A (110)-oriented surface of InScY2N4 (P4mm) (11.9 Å film) was studied in SCAN, where its calculated band gap equals 1.3 eV.
Within HSE06, a (0001)-oriented surface of α-quartz silicon dioxide (P3221) (5.5 Å film) is found to have an ionization energy of 9.5 eV. As measured, SiO2 (amorphous) has an ionisation energy of 9.4 eV.
Within LDA, ZnSeO3 (zinc selenite) (Pnma) is found to have an energy of formation of -1.3 eV/atom. Experimentally, ZnSeO3 (phase not stated) has a formation enthalpy of -155.9 kcal/mol, or -1.352 eV/atom (298 K).
A (010)-oriented surface of ordered Mg0.5Zn0.5O (C2/m) (4.5 Å film) was studied in vdW-DF-cx (remark: doubtful: it includes the strain energy of another functional's geometry), where its surface energy equals 2.5 J/m2.